First-principles data

## monoclinic Y2MoO6, (241) slab
r2SCAN meta-GGA results
surface formation energy: 1.0 J/m^2

## orthorhombic Pt2Cu (#62), (203) slab
r2SCAN meta-GGA results
surface formation energy: 1.7 J/m^2

## CaNbO3 (Pnma), (111) surface
r2SCAN meta-GGA results
surface formation energy: 1.5 J/m^2

## orthorhombic ThGe2 (#63)
r2SCAN meta-GGA results
width of the photon-energy range with indefinite permittivity: 0.00 eV
chroma: 1
CIELAB lightness: 77
a*: 0.00
b*: 1
minimum principal-axis plasma energy ħω_p,min: 2.00 eV

## NiTi2O5 (Cmcm), (110) surface
r2SCAN meta-GGA results
ionization energy: 6.2 eV

## SrSm2O4 (Fd-3m)
r2SCAN meta-GGA results
largest eigenvalue of κ_lat (r2SCAN, phonon BTE, T = 300 K): 11.67 W/mK
lattice thermal conductivity enhancement on isotopic purification at 300 K (r2SCAN): 1.82 %

## orthorhombic Sc3As2S (#71)
r²SCAN+rVV10 results
shear modulus G: 68 GPa
modulus of elasticity: 166 GPa

## monoclinic IrV3O9 (#15)
r2SCAN meta-GGA results
bulk modulus: 47 GPa

## rhombohedral CaVO2 (#166)
r²SCAN+U results
mean free path at which the normalized cumulative κph reaches 0.5 at 300 K in r²SCAN+U BTE calculations: 50.5 nm
Γ_4ph/Γ_total of heat-carrying phonons at 300 K (r2SCAN+U, BTE): 5.3 %

## orthorhombic V4O9 (#62)
r2SCAN meta-GGA results
density: 3.85 g/cm^3
formation energy ΔEcp relative to the most competing phases: 7 meV/atom
cohesive energy: 5.96 eV atom⁻¹
DOS at the Fermi level: 0.11 per eV per atom
expt.: density = 3.77 g/cm³ (orthorhombic, X-ray density)

## trigonal Co6InGa5 (#164)
r2SCAN meta-GGA results
magnetic moment: 0.0 μB/atom

## triclinic Mn4O7 (#2)
r²SCAN, with HSE06's ε∞ results
ε(0): 15